Calculated properties

crystal & case & functional & remark & ¹¹⁵In C_Q [MHz] & η$_Q$ \\
\hline
InGaZnO$_4$ (amorphous, quench rate = 270 K/ps) & In atom (bonded to 5 O at 2.08 to 2.29 Å), non-defective cell, melt-quench realization 8 & r²SCAN & such values missed their lab check, which had only other elements; a learned potential made the glass & 77 & 0.34 \\